DFT results

[HSE06 on r²SCAN+rVV10 geometries] free-standing ZrO2 slab (parent phase: monoclinic P21/c, orientation: (001), cation layers: 8), bare surfaces (remark: this method missed its lab check; the k-mesh can miss a band edge): IE from the bulk valence band edge (two-face mean) = 8.32 eV
[r²SCAN+rVV10] unsupported (100) nanosheet comprising 2 cationic layers of c-HfO2 (Fm-3m), clean surface, symmetry-constrained (remark: the same calculation in HSE06 missed its lab check; keeps its phase only while its symmetry is held; the k-mesh can miss a band edge): IE from the bulk valence band edge (two-face mean) = 8.66 eV
[r²SCAN+rVV10] free-standing Hf0.5Zr0.5O2 slab (parent phase: polar orthorhombic Pca21, orientation: (100), cation layers: 2), polar c axis, layer-by-layer Hf/Zr ordering, 2 adsorbed H2O per face per 26 Å² surface unit cell (remark: the same calculation in HSE06 missed its lab check; sensitive to the arrangement of H; the k-mesh can miss a band edge): bulk-based ionization potential (IP) of the positive polar face = 6.02 eV, E_vac − E_VBM(bulk) at the negative polar surface = 6.19 eV
[r²SCAN+rVV10] brookite TiO2(100) (Pbca, free-standing slab, 6 cation layers), bare slab, Miller indices for a 9.2 × 5.4 × 5.1 Å cell (remark: not checked against measurements; the k-mesh can miss a band edge): E_vac − E_VBM averaged over both surfaces = 8.10 eV, χ (mean of both faces) = 5.38 eV, calculated energy gap (counting any surface states) = 2.72 eV